DFT results

AgAu4 (Immm), (001) facet, film 22.1 angstroms in thickness by PET-OMAD-S (machine-learned potential) → surface energy 1.2 J/m^2
CrCuSe2 (R3m), (11-20) facet, film 5.5 angstroms in thickness by r2SCAN → electron work function 5.2 eV
TiNbAl6 (C2/m), neutral Al vacancy (next to 8 Al, 1 Nb and 3 Ti), 24-atom cell by PBE → average outward relaxation of the first-neighbor shell around the defect -0.038 Å, largest atomic shift in the host crystal 0.121 Å
ordered GaTe0.25Se0.25S0.5 (P3m1), Bi at the Te position (Bi_Te), site fraction 1/4 by PBE+D3(BJ) → a 3.749 Å, length of lattice vector c 15.97 Å, average of the 3 shortest interatomic distances from the doping site 2.724 Å, volumetric strain based on volume per atom -0.280 %
Fe3MnNi4 (I4/mmm), Cr at the Fe position (Cr_Fe) (next to 4 Fe and 8 Ni), Cr doping level: 16.7% by PBE (remark: doubtful) → a 5.023 Å, length of lattice vector c 7.211 Å, average of the 12 shortest interatomic distances from the doping site 2.518 Å, volumetric strain based on volume per atom -0.962 %
ordered LaAu3Sn0.5Si0.5Al (C2/m) by PBEsol (remark: doubtful: it includes the strain energy of another functional's geometry) → energy of mixing ΔE_mix (reference states: LaAu3SiAl and LaAu3SnAl, both in space group P2/m) 14.44 meV per atom
cubic CdS (F-43m) by PBEsol+D3(BJ) → Voigt-Reuss-Hill Poisson ratio ν_VRH 0.387, longitudinal wave speed cL in a polycrystal 4.242 km s⁻¹, polycrystalline shear wave velocity 1.820 km s⁻¹, Debye temperature derived from elastic moduli 211.2 K [experiment: CdS (P63mc): longitudinal speed of sound 4.47 km/s, Debye temperature 219 K; CdS (hexagonal, P63mc): Poisson's ratio 0.38 (293 K, polycrystal average from single-crystal data); CdS (wurtzite, P63mc): transverse speed of sound 1.84 km/s]
YAlO3 (R-3c) by LAK → enthalpy of formation -3.6 eV per atom [experiment: YAlO3 (perovskite, Pnma): formation enthalpy -1813.4 kJ/mol (298 K)]
hexagonal WC (P-6m2), under -3% of biaxial strain in the (0001) plane by PBEsol → density of states within about 0.4 eV of the Fermi energy 0.138 states/eV per atom
HfRh3 (Pm-3m), (111) surface, 4.5 Å film by r2SCAN → density of states within about 0.2 eV of the Fermi energy 1.059 states/eV per atom
HfZr4O10 (I4/m), Nb substituting for Hf, 1 in 4 by PBEsol → total spin moment per cell 0.999 μB, largest single-site spin moment (m_max) 0.835 μB
GdYIn2O6 (Cm) by PBE → mean Gd–neighbor distance (6 nearest neighbors) 2.349 Å, mean Y–neighbor distance (6 nearest neighbors) 2.323 Å
BiSbSnTe4 (R3m), 2D slab, layer number N = 1 by WC → ionization potential 5.0 eV
GeSi3 (P3m1), (11-20) surface, 3.9 Å film, hydrogen-capped by HSE06 → calculated energy gap 3.7 eV
AgSeTe2 (I4/mmm) by r2SCAN → V/N 26 A^3/atom
CV2 (Pbcn), (010) surface, 8.5 Å film by LDA (remark: doubtful: it includes the strain energy of another functional's geometry) → surface energy 3.9 J/m^2
As2BGa2Sb (P3m1), (11-20) facet, film 5.8 angstroms in thickness by HSEsol → calculated minimum direct band gap 0.751 eV
cubic spinel Ge3N4, C at the N position (C_N), site fraction 1/16 by PBE (remark: doubtful) → total spin moment per cell 0.500 μB, largest single-site spin moment (m_max) 0.129 μB
HfSiSe (P4/nmm), neutral H interstitial, 24-atom cell by PBE → calculated occupied-unoccupied gap 0.000 eV
FeMnNi (P3m1) by MEAM (force field) → C44 43.64 GPa, Voigt-Reuss-Hill Poisson ratio ν_VRH 0.349, longitudinal wave speed cL in a polycrystal 5.458 km s⁻¹, polycrystalline shear wave velocity 2.631 km s⁻¹, Debye temperature derived from elastic moduli 387.3 K
ordered MgSe0.75Te0.25 (Cm) by SevenNet-l3i5+D3(BJ) (machine-learned potential) → lowest optical-branch frequency at the BZ center (negative for an imaginary mode) 45.56 cm⁻¹
O5V2, (010) slab, ≈12 Å thick, O → S substitution at the outermost O sites by r2SCAN+rVV10 → electron affinity χ 5.7 eV
wurtzite CSi, (11-20) facet, 9.3-Å-thick slab passivated with hydrogen by PBE0@PBE → calculated energy gap 4.5 eV [experiment: bulk CSi (2H, P63mc): band gap 3.3 eV (indirect)]
ordered AgBr0.75Cl0.25 (Pm-3m) by PBE → mass per unit volume 6.050 g/cm³, mean nearest-neighbor separation 2.894 Å, a 5.789 Å, mean Cl–neighbor distance (6 nearest neighbors) 2.894 Å, mean Br–neighbor distance (6 nearest neighbors) 2.894 Å